r²SCAN run on Co4Rh (No. 87), external pressure of 4 GPa finished: volume per atom = 11 A^3/atom
r²SCAN+D3(BJ) run on Al2Cd2Se3Te2 (No. 164) finished: volume per atom = 27 A^3/atom
GGA-PBEsol run on Rb4AuI2Cl (P-1) finished: volume per atom = 43 A^3/atom
SevenNet-0 (machine-learned potential) run on C3Ta2Zr2 (No. 12), external pressure of 4.5 GPa finished: volume per atom = 13 A^3/atom